First-principles data

compound  symmetry  system  method  remark  eQV_zz/h (⁶⁷Zn) [MHz]  EFG asymmetry parameter η  Voronoi atomic spin population ρ [electrons]
GaInO4Zn  P2/m  (F_i + W_In) complex, Ga and Zn ordered in rows, charge +1, spin 1/2, on the In site with 6 O at a mean 2.19 Å, about Cs symmetry, nucleus: Zn with 4 O at 1.96 to 2.05 Å, 3.52 Å from the atom with the most spin, mean of 2 alike  HSE06  sensitive to the k-mesh  11.1  0.22  0.001